Compound & Space group & Case & Method & Density of states within about 0.2 eV of the Fermi level [states/eV per atom] \\
\hline
RuIr5 & Cmmm & +1% biaxial strain in the (001) plane & WC & 0.892 \\